{"compound": "Sn₂Ge₂STe₃", "space_group": "No. 6", "method": "r2SCAN+rVV10", "lattice parameter a [Å]": 4.691, "b lattice parameter [Å]": 4.147, "cell length c [Å]": 11.72}
{"compound": "LiSr2Fe2N3", "space_group": "C2/c", "system": "neutral N vacancy (3-fold site), 32-atom cell", "method": "SOGGA", "DOS within ~0.4 eV of E_F [states/eV per atom]": 0.470, "spin polarisation in the vicinity of the Fermi level [%]": 1.23, "total spin moment per cell [μ_B]": 0.129, "largest on-site spin moment [μ_B]": 1.777}
{"compound": "AlCr₃FeMgO₈", "space_group": "No. 160", "system": "substitutional F on the O site (F(O)) (next to 3 Cr and 1 Fe), 1 of 16 replaced", "method": "SCAN+rVV10", "remark": "not the ground state", "DOS within ~0.4 eV of E_F [states/eV per atom]": 0.241, "spin polarisation in the vicinity of the Fermi level [%]": -72.06, "total spin moment per cell [μ_B]": 25.01, "largest on-site spin moment [μ_B]": 3.467}
{"compound": "TaN", "space_group": "P-62m", "method": "PBEsol", "DOS within ~0.4 eV of E_F [states/eV per atom]": 0.114}
{"compound": "Co3CuAl4", "space_group": "P2/m", "method": "PBEsol", "θ_D from the mean sound velocity [K]": 547.0}
{"compound": "Pd₅Se", "space_group": "No. 12", "system": "(010) surface plane, 4.3-Å-thick slab", "method": "vdW-DF2", "DOS within ~0.2 eV of E_F [states/eV per atom]": 0.933}
{"compound": "double perovskite OsFeCa₂O₆", "system": "(010) surface plane, 8.3-Å-thick slab", "method": "r2SCAN", "remark": "doubtful: the run may have ended in a false, metastable or unconverged electronic or spin state", "electron affinity χ [eV]": 4.82}
{"compound": "BiNa₂Cs", "space_group": "No. 166", "system": "neutral Na-site vacancy (V(Na)), supercell of 32 atoms", "method": "HSE06", "calculated max. energy gap near E_F [eV]": 0.321, "calculated energy gap between occupied and unoccupied states [eV]": 0.000}
{"compound": "Ir₁₂Te₃₁Se", "space_group": "No. 146", "method": "r2SCAN", "DOS within ~0.4 eV of E_F [states/eV per atom]": 0.314}
{"compound": "LaCuS2", "space_group": "Pnma", "system": "(100) surface, 14.3 Å film", "method": "r2SCAN+SOC", "VBM depth below vacuum [eV]": 5.17}
{"compound": "Zr12AlIn5N6", "space_group": "P-62m", "method": "SCAN+rVV10", "remark": "doubtful: it includes the strain energy of another functional's geometry", "excess enthalpy over a mechanical mixture of P63/mmc Zr₂InN and P63/mmc Zr₂AlN [meV per atom]": 1.447}
{"compound": "HfZr4MoN6", "space_group": "P3m1", "system": "Pb substituting for Zr (site 1 of 4), 1 in 16", "method": "WC", "remark": "doubtful: it includes the strain energy of another functional's geometry", "ΔE_sub [eV]": 6.10}
{"compound": "Tl₂SrO₂", "space_group": "No. 166", "system": "substitutional Hg on the Tl site (Hg(Tl)), 1 of 14 replaced", "method": "SCAN0", "remark": "doubtful", "calculated max. energy gap near E_F [eV]": 1.866}
{"compound": "FeCa₃N₃", "space_group": "No. 63", "system": "(001) surface plane, 12.4-Å-thick slab", "method": "HSE06", "electron affinity χ [eV]": 3.01}
{"compound": "Ca2Cu3Al", "space_group": "P63/mmc", "method": "HSE06", "heat of formation [eV per atom]": -0.17}
{"compound": "InPd₂Sb", "space_group": "No. 14", "system": "(010) surface plane, 9.4-Å-thick slab", "method": "PBEsol", "remark": "doubtful: this method may have relaxed the cell to another structure than the given one", "specific surface energy [J m⁻²]": 1.04}